Simulation summary

We ran r2SCAN meta-GGA on Ta₂₄ScAs₁₆S₁₆ in Pm, #6 and found that its energy of formation is -0.94 eV/atom. When Ga₈Pt₃Tm₃ in Immm, #71 is calculated with r2SCAN meta-GGA, the volume is 17.6 Å³/atom. We ran r2SCAN meta-GGA on CoYTm₂ in Pnma, #62 and found that its volume is 24.6 Å³/atom. We ran r2SCAN meta-GGA on RuZrSb in F4̄3m, #216 and found that its volume is 21.0 Å³/atom. We ran r2SCAN meta-GGA on Mo₃Li₂S₄ in P1, #1 and found that its density is 4.81 g/cm³, its energy above competing phases is -18 meV/atom and its cohesive energy is 4.62 eV/atom. When Rb₃Mg₃CH₃Br₈ in Ama2, #40 is calculated with HSE06 hybrid DFT, the computed least direct gap is 4.56 eV and the computed band gap with spin-orbit coupling is 4.54 eV. We ran RPBE on a (0001) slab of In₄Pd₂₀B₃ in P3̄m1, #164 (slab: large) and found that its adsorption energy of C by RPBE is 4.01 eV, its adsorption energy of CH3 by RPBE is 1.02 eV and its adsorption energy of C less that of CH3 by RPBE is 2.99 eV. When a (111) slab of L12 GaPt₃ is calculated with r2SCAN meta-GGA, the work function is 5.06 eV. We ran r2SCAN meta-GGA on Ni2PtAl3 in P-3m1 and found that its net moment is 0.00 μB/atom. When SbAsO3 in P21/c is calculated with r²SCAN+rVV10, the density is 4.83 g/cm³, the energy above competing phases is 42 meV/atom and the cohesive energy is 4.23 eV/atom. When Ba3Cd4O7 in C2/m is calculated with HSE06 hybrid DFT, the computed band gap is 1.94 eV. When Cu5GaGe5BO18 in P1 is calculated with r²SCAN+U, the density is 3.59 g/cm³ and the energy above competing phases is 109 meV/atom. When GaONH₂ in Pmm2, #25 is calculated with r²SCAN+rVV10, the density is 3.98 g/cm³, the energy above competing phases is 63 meV/atom and the cohesive energy is 4.01 eV/atom. When MoK₃O₅ in I4/mcm, #140 is calculated with r²SCAN+U, the density is 3.00 g/cm³ and the energy above competing phases is 95 meV/atom. We ran r2SCAN meta-GGA on a neutral O monovacancy in Ta₁₆Ba₁₃O₄₈ in P4/mmm, #123 and found that its change of the net moment by a vacancy is 0.00 μB. When the (010) surface of high-pressure clinoenstatite (MgSiO3) in C2/c is calculated with r2SCAN meta-GGA, the surface energy is 1.10 J/m2. When Ta₃Si in Cmcm, #63 is calculated with r2SCAN meta-GGA, the energy of the cheapest swap of two unlike atoms is 4.15 eV. As measured, TlCl (Pm-3m) has a formation enthalpy of -48.6 kcal/mol (298 K). When TlCl in Pnma, #62 is calculated with r²SCAN+rVV10, the energy of formation is -1.20 eV/atom. When Ti₃MnO₈ in C2/m, #12 is calculated with a learned potential, on slabs that it relaxed and DFT didn't, the mean surface energy of the equilibrium shape, from slabs that a learned potential relaxed and DFT didn't is 0.74 J/m², the share of the equilibrium shape on its main form of face, from slabs that a learned potential relaxed and DFT didn't is 34 %, the flatness of the equilibrium shape, from slabs that a learned potential relaxed and DFT didn't is 1.04, the elongation of the equilibrium shape, from slabs that a learned potential relaxed and DFT didn't is 1.9 and the sphericity of the equilibrium shape, from slabs that a learned potential relaxed and DFT didn't is 0.85. When V₅Ag₈Na₂Rb₃Cs₂O₂₀ in I4̄2m, #121 is calculated with r²SCAN+rVV10, the density is 5.25 g/cm³, the energy above competing phases is 28 meV/atom and the cohesive energy is 4.61 eV/atom. When Al₃GaO₆ in Cm, #8 is calculated with r2SCAN meta-GGA, the energy of formation is -2.99 eV/atom. We ran r2SCAN meta-GGA on V₃Ti₆AgNS₁₇ in Cm, #8 and found that its energy of formation is -1.25 eV/atom. When the (001) surface of BaNi5Ga3 in P4/mmm (no spin) is calculated with r2SCAN meta-GGA, the work function is 1.51 eV. When Lu₈Si₈O₂₇ in P1, #1 is calculated with r2SCAN meta-GGA, the volume is 12.8 Å³/atom. We ran r²SCAN, against HSE06's band edges on a Ge-on-As substitution in Al₂TlKAs₄S₁₀ in P1, #1 and found that its defect's deepest level, from the nearer band edge is 1.15 eV and its defect's acceptor level, above the valence-band top is 1.15 eV. We ran r2SCAN meta-GGA on BiGd₃O₆ in C2/m, #12 (remark: the magnetic order is undecided) and found that its net moment is 0.23 μB/atom. We ran r2SCAN meta-GGA on a (110) slab of ZnTa₅ in Cmmm, #65 (remark: on the first side of (110), with the saddle 0.85 eV below the gas) and found that its barrier to splitting gaseous H2O in r2SCAN is 0.00 eV. When Cs2MgSiS4 in C2 is calculated with HSE06 hybrid DFT, the net moment is 0.00 μB/atom. When TiYLaO₅ in P2₁/m, #11 is calculated with r2SCAN meta-GGA, the density is 5.12 g/cm³, the energy above competing phases is 12 meV/atom and the cohesive energy is 7.07 eV/atom. When Bi₃AlBa₃ in Cmce, #64 is calculated with r²SCAN+rVV10, the net moment is 0.00 μB/atom. When Al₂Nb₂C in P3̄m1, #164 is calculated with r2SCAN meta-GGA, the net moment is 0.00 μB/atom. When Lu₂N in P6₃/mmc, #194 is calculated with r2SCAN meta-GGA (remark: the magnetic order is undecided), the largest atomic moment is 0.02 μB, the magnetisation is 0.03 T and the size of the spin polarisation at Fermi level is 2 %.